Calculated properties

ZnO (zinc monoxide), V_{Zn}-Cu_{Zn} associate, charge -1, spin 1, about Cs symmetry, nucleus: Cu with 4 O at 1.82 to 1.93 Å, part of the defect and with the most spin by hybrid DFT (HSE06) (remark: transition-metal guests' couplings missed their lab check; much of the isotropic part may be the PAW potential's error; the orbital term is left out, and may be large) → smallest-magnitude principal value of the ⁶³Cu hyperfine tensor -172 MHz, ⁶³Cu hyperfine A-tensor eigenvalue with the second-largest absolute value -230 MHz, ⁶³Cu hyperfine A-tensor eigenvalue with the largest absolute value -305 MHz, ⁶³Cu Fermi contact term due to core polarisation -147 MHz